DFT results

Task: estimate the PBEsol ΔSCF on r²SCAN+rVV10 geometries result for an N atom (in C6H16HfN2; bonded to 2 C and Hf; one of 2 alike) of the adsorbed product of the step O-H* + O-Hf(NEtMe)3* → (O)2Hf(NEtMe)2* + HNEtMe (earlier: Hf(NEtMe)4 binds at O-H and loses NEtMe as HNEtMe) on a-SiO2 functionalized with OH at 4.1 groups/nm² (coverage 0.69 per nm²) (remark: its lab check passed, but had no case like this; one small patch, and a learned potential made the glass; the surface is metastable, as it has a lower form; the product may have lower forms).
Answer: N 1s BE (vs. E_vac of the adsorbate-free surface, one-point calibration to experiment) 403.40 eV

Q: What does HSE06 ΔSCF on r²SCAN+rVV10 geometries give for a surface N atom (bonded to 2 H and Si, and to Ru of the adsorbate; donating an H bond to N; 0.1 Å above the adsorbate-free surface's top heavy atom) beside the adsorbed product of the step Ru(dmbd)(CO)3 → Ru(dmbd)(CO)2* + CO (dmbd = 2,3-dimethylbutadiene) on β-Si3N4 (0001) with surface densities of 6.0 nm⁻² for NH2 and 6.0 nm⁻² for NH (coverage 0.67 per nm²) (remark: its lab check passed, but had no case like this; the product may have lower forms)?
A: The N 1s BE (vs. E_vac of the adsorbate-free surface, one-point calibration to experiment) is 402.56 eV and the ΔBE(N 1s) vs. the substrate peak is 2.12 eV.

Q: What does r²SCAN ΔSCF on r²SCAN+rVV10 geometries give for an N atom (bonded to 2 H and C, and to Hf of the surface; donating an H bond to O) of intact adsorbed aniline on amorphous HfO2 with 6.7 OH per nm² (coverage 0.84 per nm²) (remark: its lab check passed, but had no case like this; one small patch, and a learned potential made the glass)?
A: The N 1s BE (vs. E_vac of the adsorbate-free surface, one-point calibration to experiment) is 404.33 eV.

Q: What does PBEsol ΔSCF on r²SCAN+rVV10 geometries give for a surface N atom (bonded to H and Al, and to Si of the adsorbate; accepting an H bond from N, donating an H bond to N; 0.1 Å above the adsorbate-free surface's top heavy atom) beside the adsorbed product of the step N-H* + SiMe3(NMe2) → N-SiMe3* + HNMe2 on AlN(10-10) fully covered with Al-NH2 and N-H groups (one NH2 per top Al, one H per top N) (coverage 1.08 per nm²) (remark: its lab check passed, but had no case like this; the product may have lower forms)?
A: The N 1s BE (vs. E_vac of the adsorbate-free surface, one-point calibration to experiment) is 401.29 eV and the ΔBE(N 1s) vs. the substrate peak is 0.34 eV.